Calculated properties

Q: What does r²SCAN give for Ag2MnSiSe4 [Pmn21]?
A: The K0 is 51 GPa.

Q: What does r²SCAN+U give for Sr2FeAlO6 (strontium iron aluminum oxide) [P4/mmm, no. 123]?
A: The mass density is 5.31 g cm⁻³, the energy relative to competing phases is 42 meV per atom and the electronic DOS g(EF) is 0.27 per eV per atom.